Within PBEsol ΔSCF on r2SCAN+rVV10 geometries, a C atom (in C16H41HfN4; bonded to 3 H and C; C-C 1.53 Å; one of 7 alike) of reacted Hf(NEt2)4 (turned into C16H41HfN4 (with H from the slab, on O)) on amorphous SiO2 with 4.1 OH per nm² (coverage 0.34 per nm²) (remark: not checked against measurements; one small patch, and a learned potential made the glass; the surface is metastable, as it has a lower form; other products may be lower) is found to have a core-level C 1s binding-energy shift (relative to C bonded to 3 H and C in gaseous Hf(NEt2)4) of 0.26 eV.
Within HSE06, the S(O) defect in tetragonal BaTiO₃ (P4mm) (substitutional site 1b, coordination number 2 with Ti ligands, mean bond length at the site 2.05 Å) (remark: the perfect host is probably unstable at 0 K; this charge state isn't settled) is found to have a nearest-neighbour S–O distance, charge state +4 of 1.57 Å, a displacement of S from the lattice site in charge state +4 of 0.11 Å, a nearest-neighbour S–O distance, charge state +2 of 1.68 Å, a displacement of S from the lattice site in charge state +2 of 0.18 Å, a nearest-neighbour S–Ti distance, charge state 0 of 2.28 Å and a displacement of S from the lattice site in charge state 0 of 0.09 Å.
planar-constrained hexagonal h-ZnO with 50% of the cations replaced by Ca (0 GPa, Zn₂₄Ca₂₄O₄₈ quasirandom supercell, single configuration) was studied in r2SCAN+rVV10, where its average Bader charge of Zn equals 1.26 e, its average Bader charge of Ca equals 1.52 e and its average Bader charge of O equals -1.39 e.
A Ga atom (in C2H6Ga; bonded to 2 C, and to 2 Al of the surface) of reacted GaMe3 (split into C2H6Ga (on Al) and CH3 (on Al)) on pristine Al(111) (adsorbed at a surface density of 0.91 × 10¹⁴ per cm²) was studied in r2SCAN ΔSCF on r2SCAN+rVV10 geometries (remark: not checked against measurements; other products may be lower), where its core-level Ga 2p3/2 binding-energy shift (relative to Ga bonded to 3 C in gaseous GaMe3, after adding the adsorbate-free surface's work function) equals -2.89 eV, its initial-state part of the Ga 2p3/2 shift (relative to Ga bonded to 3 C in gaseous GaMe3, after adding the adsorbate-free surface's work function) equals 0.48 eV and its final-state (screening) part of the Ga 2p3/2 shift (relative to Ga bonded to 3 C in gaseous GaMe3, after adding the adsorbate-free surface's work function) equals -3.37 eV.
An O atom (bonded to 2 Si at 1.62 to 1.63 Å with an angle of 149°; 5.1 Å into the amorphous SiO2 from the interface) in a stack of SiO2 on Si(001) (model 2) was studied in HSE06 (remark: one small model of the interface), where its O IAO charge (ground state) equals -0.93 e.
Within ωB97M-V//ωB97X-D3(BJ), the NH₂⁻ + OH dissociation channel of gas-phase NH₂OH⁻ (a loose complex of fragments) (parent molecule: hydroxylamine) (remark: not checked against measurements; the ion is at best metastable) is found to have an E_diss at 0 K of 1.85 eV.
Within r2SCAN + SOC, Cs₅Cd₂Tl₁₁ intermetallic (Amm2) (at the r2SCAN equilibrium geometry, lattice constants ordered a < c < b) is found to have a ballistic-limit conductance per cross-sectional area, current crossing the (111) plane of 0.0975 ×10¹⁵ S/m².
TiO₂:Mg (rutile, 1 Mg_Ti + 1 V_O in 8 f.u.) (lowest-energy configuration found, (101) film coherently strained to MoO₂, space group P1, ideal rutile axes) was studied in PBEsol (remark: not checked against measurements; for one orientation of the dopants; the cell is polar, so this may be a frozen ferroelectric's response; undoped rutile TiO2 comes out much too soft; includes local shifts around the defects), where its polarization P from ionic displacements and formal charges equals 13.5 μC cm⁻².
Within r²SCAN, wurtzite ZnO with Ti on 2.08% of the cation sites and compensating vacancies on 2.08% of the cation sites (stress-free, one quasi-random Zn46TiO48 cell, uniform polarization reversal through the layered hexagonal structure) (remark: not checked against measurements) is found to have a barrier height for polarization switching of 99.4 meV per formula unit, an energy of the switched state referenced to the as-built state, dopants staying on the same sites of 0.0 meV per formula unit and a c-axis spontaneous polarization, half the polarization change on switching of 84.3 μC cm⁻².
Within rev-vdW-DF2//r2SCAN+rVV10, the etch reaction CuCl2(s) + NMe3(g) → CuCl2(NMe3)(g) of CuCl₂(s) (C2/m) (remark: only r2SCAN+rVV10 has a lab check's verdict) is found to have an overall ΔE per removed atom of 0.31 eV.
the aqueous equilibrium [Pb(HO2)(H2O)4]⁺ + HO2⁻ ⇌ [Pb(HO2)(H2O2)(OH)] + 3 H2O (ligand, in any protonation state: peroxide) was studied in LC-ωPBE-D3(BJ)/SMD//B3LYP-D4 with no outer waters (remark: the same calculation in ωB97M-V/SMD missed its lab check; the method's mean absolute error on like measurements is 8.8 log units), where its log10 of the association constant at 25 °C equals 13.1.
the asymmetric (1 0 2)/(4̄ 3 2̄) GB (θ = 56°) in NiSi with the MnP structure was studied in r²SCAN (remark: not checked against measurements; a lower structure may exist), where its interfacial energy of the grain boundary equals 1.15 J m-2.
Within B2GP-PLYP-D3(BJ)//ωB97X-D3(BJ), the gas-phase dissociative ionization e⁻ + La(iPr-fmd)2 → La(iPr-fmd) + iPr-fmd⁺ (rearranged) + 2 e⁻ (iPr-fmd: N,N'-diisopropylformamidinato) (remark: not checked against measurements; a ground state's spin is unsure) is found to have a thermochemical threshold Eth(0 K) of 10.42 eV.
Within scalar-relativistic PBE0, an isolated pair of neutral Pd and Bi atoms (lowest electronic state found, relative to the separate atoms) (remark: not checked against measurements) is found to have an interaction energy at a separation of 0.9 Å of 511.8 eV, an interaction energy at a separation of 1 Å of 325.1 eV and an interaction energy at a separation of 1.1 Å of 211.1 eV.
Within LDA, yttrium-doped wurtzite GaN (33.3% of cation sites) (-3% biaxially strained (0001) film, disorder represented by a single Ga₃₂Y₁₆N₄₈ SQS, concerted polarization flip through the flat-layered hexagonal structure) (remark: the same calculation in r2SCAN+rVV10 missed its lab check; real films switch at far lower fields) is found to have an ideal coercive field from the steepest point of the switching energy profile, forward of 40.1 MV/cm and a homogeneous-switching coercive field from the path's steepest slope, backward of 42.9 MV/cm.
Within scalar-relativistic LDA, a pair of neutral Mg and Rb atoms in vacuum (head-on approach along the lowest potential curve found, at the stated c.m. energy) (remark: not checked against measurements) is found to have a r_min(E = 1 eV) of 2.611 Å, a r_min(E = 3 eV) of 2.168 Å, a r_min(E = 10 eV) of 1.677 Å, a r_min(E = 30 eV) of 1.331 Å, a r_min(E = 100 eV) of 0.978 Å and a r_min(E = 300 eV) of 0.712 Å.
Within r2SCAN+rVV10, MoOCl₄/m-WO₃(001) (clean surface) (molecularly adsorbed at 0.92 per nm²) is found to have a Bader charge on the adsorbate (net, positive for electron loss) of 0.05 e and a shift in the local vacuum level above the surface upon adsorption of 0.01 eV.
The Ca(Ti) defect in rutile TiO₂ (P4₂/mnm) was studied in r2SCAN with HSE06 band edges (remark: a further charge may be stable), where its maximum stable charge state equals 0.00 e and its q_min (lowest stable charge state) equals -2 e.
F atom transfer from adsorbed SiF₃I to the Si-terminated NiSi₂(111) surface, leaving SiF₂I* was studied in harmonic transition-state theory on r2SCAN+rVV10//rev-vdW-DF2 (remark: the same calculation in rev-vdW-DF2 missed its lab check on barriers; the path may rise further; only an estimate, as no saddle converged), where its log10 of the rate constant of the forward reaction in s⁻¹ at 200 °C equals 6.4, its log10 of the rate constant of the forward reaction in s⁻¹ at 300 °C equals 7.4, its log10 of the rate constant of the forward reaction in s⁻¹ at 400 °C equals 8.1, its log10 of the reverse rate coefficient in s⁻¹ per surface site at 300 °C, for unit coverages of the reacting species equals 0.5 and its log₁₀ of the surface reaction probability per collision from the gas phase at 300 °C equals -6.0.
Within r²SCAN, a Ga atom (neighbours O at 1.83, 1.85, 1.88 and 1.88 Å; nearest metal Ga at 2.87 Å; 2.8 Å from the defect) at interstitial H (charge +1; as a hydroxyl; nearest metals Ga at 2.4 Å, In at 2.7 Å, Ga at 2.8 Å, Ga at 3.0 Å and In at 3.2 Å) in non-crystalline In-Ga oxide of metal composition In:Ga = 2:1 (remark: such values missed their lab check; a learned potential made the glass) is found to have a ⁷¹Ga C_Q of -14.5 MHz and a η (EFG) of 0.41.
the gas-phase dissociative ionization e⁻ + SiF2(NHMe) → SiF2⁺ + NHMe + 2 e⁻ was studied in B2GP-PLYP-D3(BJ)//ωB97X-D3(BJ) (remark: not checked against measurements), where its thermochemical threshold Eth(0 K) equals 12.96 eV.
the reaction CFBr₂I(g) + e⁻ → CFBrI⁺(g) + Br⁻(g) + e⁻ was studied in CCSD(T)//ωB97X-D3(BJ) (remark: not checked against measurements), where its thermochemical threshold Eth(0 K) equals 7.02 eV.
CN adsorbed on Ru(0001) precovered with 5.9 N per nm² (1.02 nm² cell) was studied in rev-vdW-DF2, where its Bader charge on the adsorbate (net) equals -0.65 e, its change in work function due to adsorption equals 0.21 eV and its highest-frequency harmonic mode of the adsorbate equals 1704 cm-1.
an isolated pair of neutral Zr and Pt atoms (lowest electronic state found, classical scattering by the repulsive part of the potential, by centre-of-mass energy) was studied in scalar-relativistic Hartree-Fock (remark: not checked against measurements), where its diffusion cross section at 100 eV equals 4.98 Å², its diffusion cross section at 300 eV equals 3.33 Å², its diffusion cross section at 1000 eV equals 1.97 Å² and its diffusion cross section at 3000 eV equals 1.09 Å².